{"formula": "TaNbAs4(010) surface", "sg": "Cm", "case": "10.1 Å film", "xc": "r2SCAN+rVV10", "remark": "doubtful: it includes the strain energy of another functional's geometry", "γ_surf [J/m²]": 1.92}
{"formula": "TiAl2(001) surface", "sg": "Cmcm", "case": "3.8 Å film", "xc": "SevenNet-0 (machine-learned potential)", "γ_surf [J/m²]": 1.66}
{"formula": "CaCo2As2(101) surface", "sg": "I4/mmm", "case": "7.5 Å film", "xc": "LDA", "remark": "doubtful: it includes the strain energy of another functional's geometry", "γ_surf [J/m²]": 1.26}
{"formula": "dinickel germanide(010) surface", "sg": "Pnma", "case": "5.7 Å film", "xc": "LDA", "remark": "doubtful: it includes the strain energy of another functional's geometry", "γ_surf [J/m²]": 2.00}
{"formula": "TiVSi4(010) surface", "sg": "Amm2", "case": "7.0 Å film", "xc": "AM05", "remark": "doubtful: it includes the strain energy of another functional's geometry", "γ_surf [J/m²]": 2.10}
{"formula": "plumbous iodide(001) surface", "sg": "P4_2/mnm", "case": "11.8 Å film", "xc": "MACE-MPA-0 (machine-learned potential)", "γ_surf [J/m²]": 0.15}
{"formula": "hcp palladium(0001) surface", "sg": "P6_3/mmc", "case": "18.5 Å film", "xc": "PBEsol", "remark": "doubtful: it includes the strain energy of another functional's geometry", "γ_surf [J/m²]": 1.62, "lab value": "Pd (fcc, Fm-3m): mean surface energy 2.1 J/m²"}
{"formula": "zinc-blende cadmium monosulfide(110) surface", "case": "12.4 Å film", "xc": "PBE", "remark": "doubtful: it includes the strain energy of another functional's geometry", "γ_surf [J/m²]": 0.35}
{"formula": "PdSe2", "sg": "Pa-3", "case": "(001) surface, 12.4 Å film", "xc": "PBEsol", "γ_surf [J/m²]": 0.34}
{"formula": "wurtzite aluminium nitride(10-10) surface", "case": "10.8 Å film", "xc": "PBE", "γ_surf [J/m²]": 2.14}
{"formula": "TiNbC2(10-10) surface", "sg": "R-3m", "case": "4.5 Å film", "xc": "PBEsol", "γ_surf [J/m²]": 4.27}
{"formula": "InCl", "sg": "Cmcm", "case": "(001) surface, 15.8 Å film", "xc": "r²SCAN", "γ_surf [J/m²]": 0.14}